Simulation summary

Compound & System & Theory & Remark & Mean N–Hf bond distance between adsorbate and surface [angstrom] & Bader charge of the largest adsorbed moiety of a molecule, averaged over the molecules [e] & Change in cell dipole moment relative to the uninhibited surface, positive with the positive end outward [e Å] \\
\hline
amorphous HfO2 with 6.7 OH/nm² & full inhibitor layer of butylamine (bound by BuNH2 + OH* → C4H10N* + H2O), 1.19 nm² slab cell, inhibitor loading 4.2 molecules/nm² & r2SCAN+rVV10 & one patch of a glass that a learned potential made; the full layer is unfavourable at 200 °C and 100 Pa & 2.25 & -0.64 & 0.25 \\